{"compound": "Li4MgTiGa2", "space_group": "P-4m2", "method": "PBEsol", "formation energy from the elements [eV atom⁻¹]": -0.18}
{"compound": "Ti4NbAl", "space_group": "P2_1/m", "method": "r²SCAN", "shear modulus μ [GPa]": 49.3}
{"compound": "Zr3O", "space_group": "P6_222", "method": "PBEsol", "formation energy from the elements [eV atom⁻¹]": -1.46}
{"compound": "CoSnWO6", "space_group": "P-31c", "method": "r2SCAN+U+rVV10", "ρ [g/cm^3]": 7.39, "energy above the convex hull of competing phases [meV atom⁻¹]": 175}
{"compound": "Cu2In2O5", "space_group": "P2_12_12", "system": "start: HSE06", "method": "spin-polarised G0W0 from HSE06 (with r2SCAN+U's spin-orbit coupling added)", "HSE06+G0W0 band gap with spin-orbit coupling [eV]": 2.92, "CBM spin splitting (G0W0+SOC, HSE06 starting point) [eV]": 0.00, "E(lowest empty d) − E_CBM (G₀W₀/HSE06 + SOC) [eV]": 1.36}
{"compound": "Ag2BiGeO5", "space_group": "P2_1/c", "method": "r2SCAN+rVV10", "formation energy from the elements [eV atom⁻¹]": -1.00}
{"compound": "BaSr2Tc3O9", "space_group": "I4/mmm", "method": "HSE06", "formation energy from the elements [eV atom⁻¹]": -2.27}
{"compound": "AgGa4P3Se2", "space_group": "C2/c", "method": "PET-MAD, harmonic, on a structure that the potential relaxed and DFT didn't", "minimum optical mode frequency at Γ from a machine-learning force field (MLFF, imaginary modes negative) [cm^-1]": 14, "ω_max(Γ) (MLIP, no LO-TO splitting) [cm^-1]": 378, "phonon ω_min over cell-doubling q (ML potential, < 0 if imaginary) [cm^-1]": 7, "largest imaginary phonon frequency from a machine-learning potential (given as negative, 0 if none) [cm^-1]": 0, "highest phonon frequency from a machine-learned interatomic potential [cm^-1]": 379, "⟨ωph⟩ (ML potential) [cm^-1]": 196}
{"compound": "VOI", "space_group": "Pmmn", "method": "r²SCAN", "r2SCAN saturation magnetization μ_0M_s [T]": 0.00}
{"compound": "CuGa3O3", "space_group": "P6_3/m", "system": "no spin", "method": "r²SCAN", "calculated VBM–CBM gap [eV]": 0.00}
{"compound": "NaCo2Se2", "space_group": "I4/mmm", "method": "r²SCAN", "ρ [g/cm^3]": 5.21, "energy above the convex hull of competing phases [meV atom⁻¹]": 67, "cohesive energy per atom [eV atom⁻¹]": 3.62, "total density of states (TDOS) at EF [per eV per atom]": 0.41}
{"compound": "NbCoAl", "space_group": "Imma", "method": "r²SCAN", "volume [A^3/atom]": 14.1}
{"compound": "As8O21", "space_group": "C2", "system": "no spin", "method": "r²SCAN", "formation energy from the elements [eV atom⁻¹]": -1.08}
{"compound": "Sr3MgO4", "space_group": "Pnnm", "method": "r2SCAN+U", "volume [A^3/atom]": 15.6}
{"compound": "Li2BiO2(IO3)", "space_group": "Pnnm", "method": "r2SCAN+rVV10", "volume [A^3/atom]": 13.5}
{"compound": "rhombohedral perovskite LaAlO3", "method": "derived from the RPA on formation and cohesion (on r2SCAN's orbitals)", "RPA-calculated energy of formation per atom of oxygen [eV]": -6.07}